{"compound": "the reaction NH3* → NH2* + H* on Ru(0001) precovered with 1.9 Me-amd per nm²", "system": "1.59 nm² cell, Me-amd: N,N'-dimethylacetamidinate", "method": "RPBE//rev-vdW-DF2", "remark": "any barrier to entering the layer is left out", "energy of the activated complex relative to the reactant in the gas phase [eV]": 0.94}
{"compound": "surface reaction CH3OH* → CH2OH* + H* over Mo(321) in the presence of 1.8 adsorbed acac groups per nm²", "system": "1.67 nm² cell, acac: acetylacetonate", "method": "r2SCAN+rVV10//rev-vdW-DF2", "remark": "the same calculation in rev-vdW-DF2 missed its lab check on clean surfaces' barriers; the layer has a lower arrangement that the search missed; any barrier to entering the layer is left out", "energy of the activated complex relative to the reactant in the gas phase [eV]": -0.50}
{"compound": "bond-breaking step Ir(CH2CHCH2)3* → Ir(CH2CHCH2)2(CH2CCH2)* + H* on oxygen-precovered iridium (111), 7.4 O nm⁻²", "system": "1.61 nm² cell", "method": "r2SCAN+rVV10//rev-vdW-DF2", "remark": "the same calculation in rev-vdW-DF2 missed its lab check on clean surfaces' barriers; the barrier may be far too high, as the path may not begin at the reactant's lowest pose; any barrier to entering the layer is left out", "energy of the activated complex relative to the reactant in the gas phase [eV]": -0.95}